Calculated properties

B1 cesium fluoride(110) surface, 10.5 Å film by SevenNet-0+D3(BJ) (machine-learned potential) → surface energy per unit area 0.39 J/m^2
TiVSi₄(110) surface (F222), 8.1 Å film by PET-OMAD-S (machine-learned potential) → surface energy per unit area 2.59 J/m^2
Ga₂Al₂SbAs₃(11-20) surface (R3m), 10.4 Å film by PET-OMat-S (machine-learned potential) → surface energy per unit area 0.55 J/m^2
ordered Sc₀.₅Al₀.₅N(11-20) surface (R-3m), 6.1 Å film by PBEsol → surface energy per unit area 2.66 J/m^2
BaMoS₃(10-10) surface (P6₃/mmc), 5.8 Å film by PBEsol → surface energy per unit area 0.32 J/m^2
PtCu₅(10-10) surface (P-3m1), 6.8 Å film by PBEsol → surface energy per unit area 1.84 J/m^2
β-AgMgSb (P4/nmm), (100) surface, 8.9 Å film by PBE → surface energy per unit area 0.42 J/m^2
HfTiN2 (P-3m1), (10-10) surface, 7.9 Å film by PBEsol → surface energy per unit area 1.89 J/m^2
PtNi₂(001) surface (Immm), 15.5 Å film by PET-OMat-S (machine-learned potential) → surface energy per unit area 2.03 J/m^2
β-LiPb(110) surface (Pm-3m), 12.6 Å film by PBEsol (remark: doubtful: it includes the strain energy of another functional's geometry) → surface energy per unit area 0.55 J/m^2
NiFe (P-6m2), (11-20) surface, 4.9 Å film by EAM (force field) → surface energy per unit area 1.82 J/m^2
CoNiSi4 (R-3m), (11-20) surface, 5.6 Å film by LDA → surface energy per unit area 1.93 J/m^2
NbWMo(010) surface (Fmm2), 11.3 Å film by PBEsol → surface energy per unit area 3.04 J/m^2
SrCu2Ge2 (I4/mmm), (100) surface, 4.2 Å film by PBEsol → surface energy per unit area 1.06 J/m^2
Ni2PAs (P-6m2), (11-20) surface, 3.5 Å film by PET-OMat-S (machine-learned potential) → surface energy per unit area 0.60 J/m^2
RuAsP(100) surface (Pmn2₁), 4.4 Å film by LDA (remark: doubtful: it includes the strain energy of another functional's geometry) → surface energy per unit area 1.93 J/m^2
GaAlNP(11-20) surface (P3m1), 5.2 Å film by LDA → surface energy per unit area 0.92 J/m^2
hcp cadmium(10-10) surface, 7.6 Å film by RPBE+D3 (remark: doubtful: it includes the strain energy of another functional's geometry) → surface energy per unit area 0.49 J/m^2 [lab value: Cd (phase not stated): mean surface energy 0.67 J/m² (573 K)]
Ti4NbN5 (Immm), (001) surface, 7.5 Å film by PBEsol → surface energy per unit area 3.01 J/m^2
Li₂SnN₂(10-11) surface (P-3m1), 5.0 Å film by PBEsol → surface energy per unit area 1.00 J/m^2
CdZnSSe(11-20) surface (P3m1), 6.1 Å film by MACE-MPA-0 (machine-learned potential) → surface energy per unit area 0.22 J/m^2
PtNiAl₃(11-20) surface (P3m1), 4.1 Å film by LDA (remark: doubtful: it includes the strain energy of another functional's geometry) → surface energy per unit area 1.79 J/m^2
thortveitite-type magnesium pyroarsenate(110) surface (C2/m), 5.2 Å film by r2SCAN (remark: doubtful: the cells may differ in a second way, such as a distortion that only some of them made, so their differences needn't come from the stated change) → surface energy per unit area 0.69 J/m^2
orthorhombic zinc silicon nitride(010) surface, 9.4 Å film by MACE-MPA-0 (machine-learned potential) → surface energy per unit area 2.05 J/m^2